formula	space group	theory	remark	result
Al3 Mn2 Os1	P4/mmm, No. 123	r2SCAN	doubtful	C44 116.2 GPa; Poisson's ratio (Hill) 0.232; polycrystalline longitudinal sound velocity 5.815 km s⁻¹; transverse elastic wave velocity in the polycrystal 3.434 km s⁻¹; Debye temperature (elastic) 473.3 K
YIn4As5	I-4m2	PET-OMat-S (machine-learned potential)	-	C44 6.93 GPa; Poisson's ratio (Hill) 0.382; polycrystalline longitudinal sound velocity 3.582 km s⁻¹; transverse elastic wave velocity in the polycrystal 1.565 km s⁻¹; Debye temperature (elastic) 168.2 K
Ni8 Sn1	I4/mmm, No. 139	PET-OMat-S (machine-learned potential)	-	C44 95.75 GPa; Poisson's ratio (Hill) 0.332; polycrystalline longitudinal sound velocity 5.431 km s⁻¹; transverse elastic wave velocity in the polycrystal 2.721 km s⁻¹; Debye temperature (elastic) 400.2 K
Ag1 La1 Mg2	F4̄3m, No. 216	PBEsol	-	C44 26.68 GPa; Poisson's ratio (Hill) 0.317; polycrystalline longitudinal sound velocity 3.910 km s⁻¹; transverse elastic wave velocity in the polycrystal 2.022 km s⁻¹; Debye temperature (elastic) 234.9 K
N1 V1 W1	P31m, No. 157	MACE-MPA-0 (machine-learned potential)	-	C44 57.95 GPa; Poisson's ratio (Hill) 0.381; polycrystalline longitudinal sound velocity 5.096 km s⁻¹; transverse elastic wave velocity in the polycrystal 2.235 km s⁻¹; Debye temperature (elastic) 332.7 K
CdGaSbSe	R3m	PET-OMat-S (machine-learned potential)	-	C44 17.84 GPa; Poisson's ratio (Hill) 0.295; polycrystalline longitudinal sound velocity 3.617 km s⁻¹; transverse elastic wave velocity in the polycrystal 1.951 km s⁻¹; Debye temperature (elastic) 208.6 K
Al2 Cu4 Zn1 Zr1	P4/mmm, No. 123	MACE-MPA-0 (machine-learned potential)	-	C44 72.06 GPa; Poisson's ratio (Hill) 0.321; polycrystalline longitudinal sound velocity 5.382 km s⁻¹; transverse elastic wave velocity in the polycrystal 2.762 km s⁻¹; Debye temperature (elastic) 378.5 K
SrGe3Si	I4mm	PET-MAD-S 1.6 (machine-learned potential)	-	C44 12.05 GPa; Poisson's ratio (Hill) 0.418; polycrystalline longitudinal sound velocity 3.733 km s⁻¹; transverse elastic wave velocity in the polycrystal 1.398 km s⁻¹; Debye temperature (elastic) 169.2 K
As1 Lu2 Te1	R3̄m, No. 166	PET-MAD-S 1.6 (machine-learned potential)	-	C44 63.38 GPa; Poisson's ratio (Hill) 0.253; polycrystalline longitudinal sound velocity 3.882 km s⁻¹; transverse elastic wave velocity in the polycrystal 2.232 km s⁻¹; Debye temperature (elastic) 253.0 K
Ag1 Al1 Se4 Zn2	I4̄2m, No. 121	PET-OMAD-S (machine-learned potential)	-	C44 32.46 GPa; Poisson's ratio (Hill) 0.329; polycrystalline longitudinal sound velocity 4.230 km s⁻¹; transverse elastic wave velocity in the polycrystal 2.135 km s⁻¹; Debye temperature (elastic) 249.8 K
Ga1 P1 Ti2	R3̄m, No. 166	PET-MAD-S 1.6 (machine-learned potential)	-	C44 79.29 GPa; Poisson's ratio (Hill) 0.331; polycrystalline longitudinal sound velocity 6.029 km s⁻¹; transverse elastic wave velocity in the polycrystal 3.033 km s⁻¹; Debye temperature (elastic) 400.1 K
Ag2 Ni1	I4/mmm, No. 139	EAM (force field)	-	C44 57.50 GPa; Poisson's ratio (Hill) 0.348; polycrystalline longitudinal sound velocity 4.112 km s⁻¹; transverse elastic wave velocity in the polycrystal 1.986 km s⁻¹; Debye temperature (elastic) 266.8 K
As2 Ca1 S4	R3̄m, No. 166	SevenNet-l3i5+D3(BJ) (machine-learned potential)	-	C44 28.80 GPa; Poisson's ratio (Hill) 0.315
Mg1 Rh2 Zn1	P4/mmm, No. 123	MACE-MPA-0 (machine-learned potential)	-	C44 85.34 GPa; Poisson's ratio (Hill) 0.274; polycrystalline longitudinal sound velocity 5.072 km s⁻¹; transverse elastic wave velocity in the polycrystal 2.831 km s⁻¹; Debye temperature (elastic) 383.6 K
Pb2AlTaO6	P4/mmm	MACE-MPA-0 (machine-learned potential)	-	C44 105.3 GPa; Poisson's ratio (Hill) 0.262; polycrystalline longitudinal sound velocity 5.633 km s⁻¹; transverse elastic wave velocity in the polycrystal 3.199 km s⁻¹; Debye temperature (elastic) 453.8 K
Al1 As3 Ga4 Sb2	R3m, No. 160	PET-MAD-S 1.6 (machine-learned potential)	-	C44 32.79 GPa; Poisson's ratio (Hill) 0.245; Vickers hardness (empirical model) 5.458 GPa; polycrystalline longitudinal sound velocity 4.580 km s⁻¹; transverse elastic wave velocity in the polycrystal 2.663 km s⁻¹; Debye temperature (elastic) 299.9 K
Mg2 Si1 Sn1 Sr1	I4mm, No. 107	PET-OMAD-S (machine-learned potential)	-	C44 26.84 GPa; Poisson's ratio (Hill) 0.254; polycrystalline longitudinal sound velocity 4.563 km s⁻¹; transverse elastic wave velocity in the polycrystal 2.619 km s⁻¹; Debye temperature (elastic) 297.8 K
Au2 Ba1 Y1	P4/mmm, No. 123	PET-OMat-S (machine-learned potential)	-	C44 12.13 GPa; Poisson's ratio (Hill) 0.340; polycrystalline longitudinal sound velocity 2.792 km s⁻¹; transverse elastic wave velocity in the polycrystal 1.374 km s⁻¹; Debye temperature (elastic) 151.6 K
Y3Ag2Al	P-3m1	PET-OMAD-S (machine-learned potential)	-	C44 26.25 GPa; Poisson's ratio (Hill) 0.320; polycrystalline longitudinal sound velocity 4.107 km s⁻¹; transverse elastic wave velocity in the polycrystal 2.114 km s⁻¹; Debye temperature (elastic) 247.7 K
MoPdNi2Ge2	P4mm	SevenNet-l3i5 (machine-learned potential)	-	C44 37.02 GPa; Poisson's ratio (Hill) 0.406; polycrystalline longitudinal sound velocity 4.865 km s⁻¹; transverse elastic wave velocity in the polycrystal 1.938 km s⁻¹; Debye temperature (elastic) 272.6 K
In5 Ni1 Ti1	P4/mmm, No. 123	PET-OMat-S (machine-learned potential)	-	C44 17.91 GPa; Poisson's ratio (Hill) 0.359; polycrystalline longitudinal sound velocity 3.582 km s⁻¹; transverse elastic wave velocity in the polycrystal 1.682 km s⁻¹; Debye temperature (elastic) 204.2 K
Mg1 Se5 Zn4	R3m, No. 160	PET-OMAD-S+D3(BJ) (machine-learned potential)	-	C44 18.73 GPa; Poisson's ratio (Hill) 0.335; polycrystalline longitudinal sound velocity 4.320 km s⁻¹; transverse elastic wave velocity in the polycrystal 2.154 km s⁻¹; Debye temperature (elastic) 255.4 K
SnPbGe2	P3m1	PET-OMat-S (machine-learned potential)	-	C44 19.99 GPa; Poisson's ratio (Hill) 0.265; polycrystalline longitudinal sound velocity 3.382 km s⁻¹; transverse elastic wave velocity in the polycrystal 1.912 km s⁻¹; Debye temperature (elastic) 200.0 K
In2 Se1 Te1	P4mm, No. 99	MACE-MPA-0 (machine-learned potential)	-	C44 10.13 GPa; Poisson's ratio (Hill) 0.325; polycrystalline longitudinal sound velocity 2.650 km s⁻¹; transverse elastic wave velocity in the polycrystal 1.349 km s⁻¹; Debye temperature (elastic) 146.4 K